formula & space group & case & theory & remark & total magnetic moment per atom [Bohr magnetons per atom] \\
\hline
Co4HfAl3 & Im-3m & - & PW91 & - & 0.11 \\
GdYbAl2O6 & P-3m1 & external pressure of 5 GPa & r2SCAN+rVV10 & 4f moments left out & 0.70 \\